Simulation summary

formula  case  theory  remark  result
amorphous HfO2 with 6.7 OH/nm²  tricarbonyl(2,3-dimethylbutadiene)ruthenium adsorbed, 1.19 nm² supercell  r2SCAN+rVV10  one patch of a glass that a learned potential made  closest approach of the molecule's O to any surface H atom 2.00 Å; Bader charge of the adsorbate -0.02 e
β-phase Si3N4(0001) covered by 6.0 OH and 6.0 NH per nm²  Mo(CO)6 adsorbed, 1.50 nm² supercell  r2SCAN+rVV10  the slab has a lower form  closest approach of the molecule's O to any surface H atom 2.43 Å; Bader charge of the adsorbate -0.01 e
amorphous Al2O3 with 7.2 OH/nm²  Mo(CO)6 adsorbed on a full inhibitor layer of bis(dimethylamino)dimethylsilane (bound by SiMe2(NMe2)2 + H* → SiC4H12N* + C2H7N; 1.8 per nm²), less one molecule per cell,, 1.11 nm² supercell  r2SCAN+rVV10  one patch of a glass that a learned potential made; the slab has a lower form  closest approach of the molecule's O to any surface H atom 2.24 Å; z(Mo, precursor) − z(top heavy atom, undisturbed layer) 0.3 Å; Bader charge of the adsorbate -0.04 e
methylated amorphous SiO2 with 2.8 Si-CH3/nm² and 1.4 OH/nm² (model of SiOCH)  pinacolborane adsorbed, 1.45 nm² supercell  r2SCAN+rVV10  one patch of a glass that a learned potential made; the slab may have a lower form  closest approach of the molecule's O to any surface H atom 1.82 Å; Bader charge of the adsorbate 0.02 e
amorphous Ta2O5 with 4.7 OH/nm²  MoO2Cl2 adsorbed on a full inhibitor layer of trimethoxy(propyl)silane (bound by Si(nPr)(OMe)3 + H* → SiC5H13O2* + CH4O; 1.6 per nm²), 1.27 nm² supercell  r2SCAN+rVV10  one patch of a glass that a learned potential made; the slab has a lower form  closest approach of the molecule's O to any surface H atom 1.80 Å; closest approach of the molecule's Mo to any surface O atom 2.22 Å; z(Mo, precursor) − z(top heavy atom, undisturbed layer) -2.2 Å; Bader charge of the adsorbate -0.12 e
amorphous WO3 with 4.1 OH/nm² (model of the native oxide on W)  bis(acetylacetonato)dioxomolybdenum adsorbed, 1.46 nm² supercell  r2SCAN+rVV10  one patch of a glass that a learned potential made  closest approach of the molecule's O to any surface H atom 1.59 Å; maximum Mo-O bond elongation upon adsorption 4 %; Bader charge of the adsorbate 0.10 e